Computed values

LDA run on Cu4AlVO6 (F222) finished: net magnetic moment = 0.03 μB/atom
PBE run on TaNi4As2 (P42/mnm) finished: net magnetic moment = 0.00 μB/atom
PBE run on orthorhombic CoNiGeSi (Pmm2, no. 25) finished: net magnetic moment = 0.11 μB/atom
PBEsol run on CaCu5-type lanthanum pentanickel (P6/mmm, no. 191), +1% (0001) biaxial strain, out-of-plane dimension fixed finished: net magnetic moment = 0.21 μB/atom
r2SCAN run on monoclinic Sr3CoSi2O8 (C2/c, no. 15) finished: net magnetic moment = 0.21 μB/atom
HSE06 run on orthorhombic HfTi2NbO8 (Imm2, no. 44) finished: net magnetic moment = 0.08 μB/atom
PBE+U run on cubic K4Ni3ZnF12 (Im-3m, no. 229) finished: net magnetic moment = 0.10 μB/atom
PBEsol run on MoNbTi2O8 (C2/m) finished: net magnetic moment = 0.15 μB/atom